| Compound | Space group | Method | Result |
|---|---|---|---|
| orthorhombic AsSBr | Ama2 | the Bethe-Salpeter equation (on r2SCAN's bands) | Bethe-Salpeter binding energy Eb of the first singlet exciton 0.332 eV; E(first bright exciton) − E(S1) 0.000 meV; total oscillator strength f_tot of the first bright exciton 0.28 per nm³; lowest bright exciton oscillator strength for optimally polarised light 0.8 per nm³ |
| α-dipotassium tetrabromozincate | - | the Bethe-Salpeter equation (on r2SCAN's bands) | Bethe-Salpeter binding energy Eb of the first singlet exciton 0.796 eV; E(first bright exciton) − E(S1) 0.000 meV; energy of the first non-dark singlet exciton relative to the lowest singlet 0.000 meV; total oscillator strength f_tot of the first bright exciton 1.57 per nm³; lowest bright exciton oscillator strength for optimally polarised light 4.7 per nm³; E(S1) − E(T1) 337.6 meV |